Task: estimate the DFT-PBEsol result for a (110) slab of scandium monoselenide (ScSe) (roughly 12 Å in thickness, outermost Se sites occupied by S).
Answer: density of states within about 0.2 eV of the Fermi level 0.562 states/eV per atom

Task: estimate the DFT-PBEsol result for the (010) GaAlNP surface [#8] (film thickness 8.7 Å).
Answer: ionization energy 4.8 eV